With DD-RSH-CAM, we obtain for interstitial Ag in wurtzite GaN (P63mc) a minimum Ag–N interatomic distance in charge state +1 of 2.07 angstrom.
With DD-RSH-CAM, we obtain for Ag incorporated on the B sublattice in hexagonal boron nitride (remark: this charge state isn't settled) a minimum Ag–N interatomic distance in charge state +1 of 2.14 angstrom, a magnitude of the Ag displacement from its lattice site for defect charge +1 of 1.30 angstrom, a minimum Ag–N interatomic distance in charge state 0 of 2.12 angstrom, a magnitude of the Ag displacement from its lattice site for defect charge 0 of 1.22 angstrom, a minimum Ag–N interatomic distance in charge state -1 of 2.16 angstrom and a magnitude of the Ag displacement from its lattice site for defect charge -1 of 1.24 angstrom.
With HSE06 hybrid DFT, we obtain for Ag incorporated on the In sublattice in ordered In0.125Al0.875N (#8) (an ordered alloy) a minimum Ag–N interatomic distance in charge state +1 of 2.11 angstrom, a magnitude of the Ag displacement from its lattice site for defect charge +1 of 0.00 angstrom, a minimum Ag–N interatomic distance in charge state 0 of 2.12 angstrom, a magnitude of the Ag displacement from its lattice site for defect charge 0 of 0.07 angstrom, a minimum Ag–N interatomic distance in charge state -1 of 2.14 angstrom and a magnitude of the Ag displacement from its lattice site for defect charge -1 of 0.07 angstrom.